## orthorhombic Y₃Mg₂Au₃Sn in Amm2, #38
r2SCAN results
distance between the nearest magnesium and gold atoms: 2.75 Å
distance between the nearest gold and tin atoms: 2.93 Å
distance between the nearest yttrium and gold atoms: 2.99 Å

## orthorhombic RuSeS in Fdd2, #43
r2SCAN results
r2SCAN gap without SOC: 0.81 eV

## Ba2Ag3Ge in Pmm2
r2SCAN results
barium 5d density of states at the Fermi energy per eV per barium atom: 0.70
silver 4d density of states at the Fermi energy per eV per silver atom: 0.060
germanium 4s density of states at the Fermi energy per eV per germanium atom: 0.039
germanium 4p density of states at the Fermi energy per eV per germanium atom: 1.47

## PbCd2MnO6 in P21/c
r2SCAN+U results
3d-projected electron count per Mn site in the occupied bands: 4.8
occupied Mn 3d band center relative to the valence band maximum: -3.70 eV
2p-projected electron count per O site in the occupied bands: 5.0
occupied O 2p band center relative to the valence band maximum: -2.19 eV

## rhombohedral Ba₂Zn₂I in R3̄m, #166
r2SCAN+rVV10 results
mean Bader basin volume V_Bader of Ba: 31.5 Å^3
mean Bader basin volume V_Bader of Zn: 28.0 Å^3
mean Bader basin volume V_Bader of I: 53.1 Å^3

## orthorhombic CaZnSiO₄ in Cmcm, #63
HSE06 results
theoretical min. direct gap: 4.91 eV
theoretical Eg (with SOC): 4.89 eV

## monoclinic C₁₃H₁₆BNO₂ in C2/c, #15
r2SCAN+rVV10 results
average QTAIM charge of C: 0.11 e
average QTAIM charge of H: 0.04 e
average QTAIM charge of B: 2.28 e
average QTAIM charge of O: -1.35 e
average QTAIM charge of N: -1.61 e

## orthorhombic Ce₃NiPt₂Pb₂Sn in Amm2, #38
r2SCAN results
magnitude of the Ce spin magnetic moment with spin-orbit coupling: 0.93 μ_B
total spin magnetic moment with spin-orbit coupling: 3.10 μB per formula unit

## hexagonal HoCo₃Cu₂ in P6/mmm, #191
r2SCAN results
remark: 4f moments left out
logarithmic volume derivative of the magnetic moment: 0.77
K: 131 GPa

## tetragonal Zr₁₀CrSb₄As in I422, #97
r2SCAN results
formation energy from the elements: -0.73 eV atom⁻¹

## orthorhombic KRaP in Pnma, #62
r2SCAN+rVV10 results
potassium electric field gradient (Vzz): -0.78 ×10²¹ V/m²
η of the EFG at K: 0.66
magnitude of e²qQ/h at the K site: 1.13 MHz
highest ν_NQR(K): 0.607 MHz
radium electric field gradient (Vzz): 7.20 ×10²¹ V/m²
η of the EFG at Ra: 0.36

## rhombohedral RbPaAs₂O₆ in R3̄, #148
r2SCAN results
density of states effective mass for electrons: 45 m0
CB effective density of states at room temperature: 7.7e+21 per cm³
energy offset of the second conduction band from the first: 0.32 eV
hole effective mass: 3.1 m0
hole density-of-states effective mass: 9.2 m0
effective DOS Nv (T = 300 K): 7e+20 per cm³

## Cs2Hg3F8 in C2/m
r2SCAN results
theoretical minimum vertical band gap in the presence of SOC: 2.57 eV

## NiCr3S6 in R-3
r2SCAN results
shear elastic modulus: 38.7 GPa
modulus of elasticity: 98.0 GPa
ν: 0.27
ρ: 4.01 g/cm^3
K: 68.5 GPa
universal anisotropy: 0.42

## Pd4Au3Ga in I4/mmm
r2SCAN results
L*: 82
CIELAB a*: 1
b*: 5
C*: 5

## Mn3Ta2Se8 in Pbam
r2SCAN results
shear elastic modulus: 19.0 GPa
modulus of elasticity: 45.5 GPa
ν: 0.20
ρ: 6.36 g/cm^3
K: 21.2 GPa
universal anisotropy: 2.0